Simulation summary

formula & symmetry & case & theory & remark & result \\
\hline
CsInTeO$_{3}$BrCl & P2$_{1}$/c, no. 14 & - & r²SCAN & - & LTC in the direction of easiest heat flow at room temperature from the phonon Boltzmann equation at the r2SCAN level 0.41 W/mK \\
V$_{4}$O$_{5}$ & I4/m, no. 87 & double counting: following, bands: r2scan, kelvin: 600 & r²SCAN+DMFT at 600 K & - & relative resistivity variation (assumed scattering rate 1/τ → 0.1/τ) 7 %; thermoelectric power factor S²σ of the paramagnetic phase at 600 K from DMFT 6.1 μW/(cm K²); κ$_{e}$(600 K) from paramagnetic DMFT 3.6 W/mK \\
1T-PtS$_{2}$ & - & carriers: electrons & PBEsol, with HSE06's band energies & - & acoustic phonon contribution to electron resistivity (to the nearest 5%) 45 %; DOS effective mass m*$_{d}$ of electrons with HSE06 band energies 1.53 mₑ \\
PbCa$_{3}$Se$_{4}$ & I4/mmm, no. 139 & - & HSE & - & calculated minimum direct band gap 1.69 eV \\
BiSnCs & C222$_{1}$, no. 20 & (100) surface & r²SCAN & - & surface energy per unit area 0.16 J m-2 \\
FeLaO$_{3}$ perovskite & Pnma, no. 62 & - & r²SCAN+U, at 0 K, by one route & - & spontaneous electric polarisation (P$_{s}$) 0 μC/cm² \\
NbKO$_{2}$F$_{2}$ & Ama2, no. 40 & - & r²SCAN & - & magnetic moment 0.00 μB/atom \\
FeMn$_{4}$As$_{4}$ & I4/m, no. 87 & (210) surface & r²SCAN & - & surface energy per unit area 0.58 J m-2 \\
AlFe$_{4}$Si$_{3}$ & R$\bar{3}$m, no. 166 & - & r²SCAN & - & atomic volume 10.4 Å³/atom \\
PaNa$_{3}$O$_{4}$ & P2/c, no. 13 & - & r²SCAN+rVV10 & - & heat of formation -2.75 eV atom⁻¹ \\
CoAcC$_{2}$ & P4$_{1}$, no. 76 & - & r²SCAN & - & B$_{0}$ 140 GPa \\
LiGa2AsTe2 & I-4m2 & - & DD-r²SCANH with spin-orbit coupling & - & calculated energy gap 1.58 eV \\
UPbK$_{2}$O$_{6}$ & Fm$\bar{3}$m, no. 225 & (100) surface & r²SCAN & may be polar & surface energy per unit area 1.04 J m-2 \\
AlInAu$_{2}$Te$_{4}$ & I222, no. 23 & - & HSE & - & calculated minimum direct band gap 1.60 eV \\
Ga$_{2}$SeS & P2/m, no. 10 & (001) surface & r²SCAN+rVV10 & - & valence band maximum below the vacuum level 6.00 eV \\
AlSnSbTe & R3m & - & HSE & - & calculated energy gap 0.56 eV \\
PtMgH & P$\bar{6}$m2, no. 187 & - & r²SCAN+rVV10 & - & magnetic moment 0.00 μB/atom \\
zinc-blende AlSb & - & temperature: 300, bands: hse06, carriers: electrons, doping: 19 & strained cells' stresses (r²SCAN+rVV10) & - & longitudinal modulus C$_{L}$ as entered in AMSET 100 GPa \\
Sc2Si2Se & P-6m2 & - & r²SCAN & - & atomic volume 18.7 Å³/atom \\
LiZrNiIn & F-43m & temperature: 600, bands: hse06, carriers: holes, doping: 19 & perturbation theory (r²SCAN) & - & AMSET input high-frequency relative permittivity 22.1 \\
Nb$_{2}$AlO$_{6}$ & P4$_{2}$/mnm, no. 136 & - & an independent-particle absorption spectrum (r²SCAN, shifted to HSE06's gap) & - & long-wavelength birefringence in the independent-particle approximation 0.580; polarization anisotropy of the absorption onset 0.01 eV; n(0) (IPA) 2.49; ε$_{∞}$ (IPA) 6.22; photovoltaic efficiency limit for an absorber thickness of 50 nm 15.7 %; calculated absorption onset offset E$_{onset}$ − E$_{g}$ 0.03 eV \\
Th$_{4}$YN$_{5}$ & R$\bar{3}$m, no. 166 & - & r²SCAN & - & magnetic moment 0.00 μB/atom \\
HfCl$_{2}$ & P6$_{3}$/mmc, no. 194 & - & r²SCAN+D4 & - & atomic volume 21.2 Å³/atom \\
GaKSb$_{4}$ & Pnma, no. 62 & - & r²SCAN+rVV10 & - & magnetic moment 0.00 μB/atom \\
SnIn$_{2}$ & P$\bar{3}$m1, no. 164 & (01$\bar{1}$3) surface & r²SCAN+rVV10 & perhaps lowered by a distortion & surface energy per unit area 0.48 J m-2 \\
Ir$_{2}$AlO$_{6}$ & P4$_{2}$/mnm, no. 136 & - & r²SCAN & - & calculated energy gap 0.00 eV \\
KCs$_{4}$GeAs$_{3}$ & Pnma, no. 62 & - & HSE & - & calculated minimum direct band gap 1.33 eV; ρ$_{calc}$ 4.12 g/cm3; ΔE vs. competing phases 3 meV atom⁻¹ \\
Rh$_{2}$MgS$_{4}$ & Fd$\bar{3}$m, no. 227 & - & r²SCAN & - & heat of formation -0.89 eV atom⁻¹ \\
Zn3BeS4 & P-43m & - & r²SCAN & - & ρ$_{calc}$ 3.80 g/cm3; ΔE vs. competing phases 20 meV atom⁻¹; crystal binding energy relative to isolated atoms 3.53 eV atom⁻¹ \\
Rh$_{5}$NbMg$_{4}$ & P4/m, no. 83 & - & r²SCAN & - & calculated energy gap 0.00 eV \\
BaSiBr & I$\bar{4}$, no. 82 & - & a fit to the RPA's screening (on r²SCAN's bands) & - & screening wavenumber 1.10 Å⁻¹ \\
BeB$_{2}$CN$_{4}$ & Pmn2$_{1}$, no. 31 & (210) surface & r²SCAN & - & surface energy per unit area 1.87 J m-2 \\